| Compound | Theory | d_min(Mo–Si), adsorbate Mo to surface Si [Å] | Minimum Mo-Mo bond length between adsorbate and surface [Å] | d_min(Cl–Si), adsorbate Cl to surface Si [Å] | d_min(O–Si), adsorbate O to surface Si [Å] | d_min(O–Mo), adsorbate O to surface Mo [Å] | Maximum Mo–Cl bond distance in the adsorbate [Å] |
|---|---|---|---|---|---|---|---|
| MoOCl2 on Si-terminated hexagonal MoSi2(10-11) | rev-vdW-DF2 | 2.41 | 2.56 | 2.28 | 1.72 | 2.15 | 2.60 |